Simulation summary

| formula | symmetry | functional | absorption of a small sphere in water (400 to 700 nm) [μm²/μm³] | absorption of a small sphere in water (700 to 1350 nm) [μm²/μm³] |
|---|---|---|---|---|
| Mg2HfPd3 | P4/mmm | r2SCAN meta-GGA | 30 | 5.4 |